DFT results

r2SCAN ΔSCF run on monoclinic HfO2 [P2_1/c, No. 14], pair made of a Li interstitial and Ca substituting for Hf, charge -1, atom: Ca with 7 O at 2.22 to 2.41 Å and 1 Li at 2.33 Å, part of the defect (remark: such values missed their lab check, which had only other elements) finished: Ca 2p core-level shift with respect to Ca_Hf in the -2 charge state = 0.23 eV, initial-state Ca 2p binding-energy shift with respect to the Ca_Hf defect with charge -2 = 0.36 eV, Ca 2p XPS shift due to final-state effects (referenced to calcium substituting for hafnium in the -2 charge state) = -0.13 eV
HSE06 ΔSCF on r2SCAN geometries run on β-Ga2O3 [C2/m], Ca on Ga's site next to interstitial Ga, charge 0, on the Ga site with 6 O at 1.94 to 2.07 Å, atom: Ca with 6 O at 2.17 to 2.32 Å, part of the defect (remark: such values missed their lab check, which had only other elements) finished: Ca 2p core-level shift with respect to Ca_Ga in the -1 charge state = 0.58 eV